reaction dmbd* + O* → CH3C(CH)C(CH2)CH3* + OH* on Ru(10-15), dmbd: 2,3-dimethylbutadiene / r²SCAN+rVV10//rev-vdW-DF2 (remark: the same calculation in rev-vdW-DF2 missed its lab check) / E_act vs. separately adsorbed reactants 1.86 eV
reaction NH2* + O* → NH* + OH* on the Mo(321) surface / rev-vdW-DF2 (remark: this method missed its lab check) / E_act vs. separately adsorbed reactants 1.07 eV
reaction CH3C(O)CC(CH3)O* + O* → CH3C(O)CC(CH2)O* + OH* on the Ir(211) surface / rev-vdW-DF2 (remark: this method missed its lab check) / E_act vs. separately adsorbed reactants 1.48 eV
the reaction cyclo[C(CHC)CCHCHCH]* + O* → cyclo[C(CHC)CCCHCH]* + OH* on Rh(211) / r²SCAN+rVV10//rev-vdW-DF2 (remark: the same calculation in rev-vdW-DF2 missed its lab check; the slab's lower magnetic state isn't used) / E_act vs. separately adsorbed reactants 1.52 eV
reaction CH3C(O)CHO* + O* → CH3C(O)CO* + OH* on the Cu(111) surface / rev-vdW-DF2 (remark: this method missed its lab check) / E_act vs. separately adsorbed reactants 1.13 eV